Calculations on YPdZn in Pnma (r2SCAN structure, axes b < a < c) with DFT (r2SCAN) yield a mean Fermi velocity of 5.49 ×10⁵ m/s.

Calculations on lone Ga atom on a substrate-free pristine hexagonal bilayer SiO2 membrane (adatom binding site, substrate supercell of 84 atoms) with HSE06+rVV10 on r2SCAN+rVV10 geometries yield a highest filled level relative to the vacuum (on the atom's side) of -3.42 eV and a lowest empty level relative to the vacuum (on the atom's side) of -2.34 eV.

Calculations on the [Ni(C5H10NO2S)(H2O)3]⁺ cation in water (octahedral, triplet, ligand bound by 1 amine N, 1 carboxyl O and 1 thioether S; ligand, in any protonation state: L-methioninate) with ωB97M-V/SMD//B3LYP-D4 with no outer waters yield a Wiberg bond order from Ni to the ligand's carboxyl O of 0.20, a Wiberg bond order from Ni to the ligand's amine N of 0.24, a Wiberg bond order from Ni to the ligand's thioether S of 0.26, a lowest Wiberg bond order from Ni to water of 0.13 and a highest Wiberg bond order from Ni to water of 0.15.

With HSE06-D3(BJ)//r2SCAN+rVV10, we obtain for the reaction AsH2C(CH3)3(g) → AsHC(CH3)3* + H* (dissociative adsorption) at facing atoms of two dimer rows (bare Si and bare Si) on (2×1) reconstruction of clean Si(001) (A_cell = 2.36 nm²) (remark: not checked against measurements) an adsorption energy before reaction (negative if bound) of -1.76 eV.

Calculations on the reaction SiMe3(NHSiMe3) → hmds* + H* (by N-H scission, opening one of the surface's Si-O bonds; SiMe3(NHSiMe3) = hexamethyldisilazane) on methylated amorphous SiO2 as a model for SiOCH, with 2.8 Si–CH3 nm⁻² and 1.4 OH nm⁻² (in-plane cell area 1.45 nm²) with optB88-vdW//r2SCAN+rVV10 (remark: r2SCAN+rVV10 missed its lab check on barriers; a higher saddle may lie on the way; one patch of a glass that a learned potential made; the saddle may be that of another motion; the slab may have a lower form) yield an activation barrier (from the adsorbed state) of 2.06 eV and a transition-state energy (relative to the separated reactants) of 0.81 eV.

With harmonic transition-state theory on optB88-vdW//rev-vdW-DF2, we obtain for the reaction CH3C(O)CCCH2* → CH3CCCCH2* + O* on Ru/Si-terminated CsCl-type RuSi(110) (remark: the same calculation in rev-vdW-DF2 missed its lab check on barriers) a log10 of the forward rate constant in s⁻¹ (200 °C) of 2.0, a log10 of the forward rate constant in s⁻¹ (300 °C) of 4.0, a log10 of the forward rate constant in s⁻¹ (400 °C) of 5.4 and a log10 of the backward rate constant in s⁻¹ (300 °C, per site at unit coverages) of 7.7.

With DFT (PBEsol), we obtain for Sc_Ga in wurtzite GaN (charge state q = 0) (remark: from a small supercell, whose images affect the defect strongly) an on-site force constant of Sc (softest direction) of 17.7 eV/Å², an on-site force constant of Sc (intermediate direction) of 20.7 eV/Å² and an on-site force constant of Sc (stiffest direction) of 20.7 eV/Å².

Calculations on gaseous HfI(NMe2)2⁻ (singlet, anion of: bis(dimethylamido)iodohafnium) with ωB97M-V//ωB97X-D3(BJ) yield an electronic energy of the triplet relative to the singlet of 0.54 eV.

Calculations on N on Se's site in α-GeSe in Pnma (with the pure elements as reservoirs) with hybrid DFT (HSE06) (remark: not converged with the cell's size; not checked against measurements) yield a formation energy with Fermi level at valence band top (charge 0) of 2.08 eV.

Calculations on the Σ29 (423)[11-2] symmetric tilt grain boundary in diamond-cubic C with DFT (r2SCAN) yield a shortest C-C distance of 1.45 Å.

Calculations on the gas-phase dissociative electron attachment e⁻ + TaCl(OEt) → Ta(OEt) + Cl⁻ with ωB97M-V//ωB97X-D3(BJ) (remark: not checked against measurements; a ground state's spin is unsure; spin-contaminated) yield a thermochemical threshold energy at 0 K of 1.84 eV.

Calculations on a Zn atom (bonded to 4 O; to 5 O without the defect; 2.62 Å from the defect) at an O vacancy holding one H (charge -1; as H on metal; the missing O was bonded to 2 In, 1 Ga and 1 Zn; nearest metals Ga at 1.8 Å, In at 1.9 Å, Zn at 2.6 Å, In at 3.0 Å and Ga at 3.6 Å) in amorphous mixed oxide of indium, gallium and zinc in the atomic proportions 1:3:2 with DFT (r2SCAN) (remark: not checked against measurements; a learned potential made the glass; it may ionize in a larger cell; metals trap two of the electrons, and in HSE06 such forms are almost never as stable as charge +1; without the cell's charged background, about 0.2 eV higher per unit of positive charge; with the core hole its sign may differ) yield an initial-state Zn 1s binding-energy shift (relative to its element's mean in the defect-free film) of 0.30 eV and an initial-state Zn 1s binding-energy shift (relative to the same atom without the defect) of 0.34 eV.

Calculations on the reaction RuHF4* + H* → RuF4* + H2* on Ru(0001) with optB88-vdW//rev-vdW-DF2 (remark: this method puts whole depositions too far uphill) yield a reaction energy (each species adsorbed separately) of 0.24 eV.

Calculations on the reaction AlCpI* → AlI* + (Cp)* on Al/Co-terminated CoAl(110) with rev-vdW-DF2 (remark: this method puts whole depositions too far uphill) yield a reaction energy (each species adsorbed separately) of 0.20 eV.

Calculations on cubic AuAl2 in Fm-3m, no. 225 (fluorite structure, (001)[100] shear, other stress components relaxed) with DFT (r2SCAN) (remark: the structure may change to another form before the highest stress) yield a distance between the Al-Al neighbours that the load stretches most (at 26.2% shear strain) of 3.891 Å and a distance between the Al-Al neighbours that the load stretches most (at 28% shear strain) of 3.923 Å.

Calculations on an extra H atom in amorphous Ti35Si22N43 (mean over cells, without zero-point energy) with RPBE on rescaled r2SCAN geometries (remark: not checked against measurements; a learned potential made the glass) yield a solution energy at the most stable site (per atom, from H2 gas) of -0.18 eV.